Calculated properties

Calculations on tetragonal ordered Ba0.5Sr0.5Ti0.5Hf0.5O3 (I-4) with GW (G₀W₀@PBEsol) yield a computed smallest direct gap of 4.330 eV.
Calculations on 10H-silicon carbide (P3m1) (+3.6% uniaxial strain along [1-100], other dimensions held) with PBE yield a computed smallest direct gap of 3.010 eV. As measured, unstrained SiC (3C, F-43m) has a smallest direct gap of 5.8 eV (X5v-X1c critical point transition, assigned with band calculation, reflectivity).